Calculated properties

BaAg2GeTe4 (I222) was studied in r2SCAN+rVV10, where its bulk modulus equals 30 GPa.
InGaBi2 (I-42d) was studied in r2SCAN+rVV10, where its bulk modulus equals 41 GPa.
Zr3Ni4Si4 (Immm) was studied in r2SCAN, where its bulk modulus equals 181 GPa.
Within r2SCAN+U, Fe5(PO4)4 (P-1) is found to have a bulk modulus of 80 GPa.
CaNi4O6 (Cmcm) was studied in r2SCAN, where its bulk modulus equals 182 GPa.
Within r2SCAN, CaAlGeH (P63mc) is found to have a bulk modulus of 57 GPa.
Within r2SCAN, Sc3SbSe2 (P-3m1) is found to have a bulk modulus of 80 GPa.
Sr8Bi5As (I-4) was studied in PBEsol, where its bulk modulus equals 33 GPa.